Calculated properties

Q: What does LDA give for a bilayer of H-MoSTe (S-Mo-Te from the bottom) on WSe2 in AbA AcA stacking (sites lettered from the bottom, anions in capitals, strained to a common lattice) (remark: not checked against measurements)?
A: The total energy referenced to the AbA BaB-stacked structure is 73.65 meV per unit cell, the vdW gap d_vdW (atomic plane to atomic plane) is 3.640 Å and the electrostatic potential jump from the vacuum below to the vacuum above is 1342.0 mV.

Task: estimate the rev-vdW-DF2 result for MoCl2 adsorbed on Si-terminated Mo3Si(110) (remark: this method missed its lab check).
Answer: formation energy E_f with respect to solid molybdenum and gaseous HCl and H2 -2.06 eV